{"compound": "ZnPd3Fe2", "space_group": "P4/mmm", "method": "PBEsol", "cell volume per atom [A^3/atom]": 13.4}
{"compound": "Si3GeO8", "space_group": "Pmmm", "method": "BEEF-vdW", "cell volume per atom [A^3/atom]": 8.5}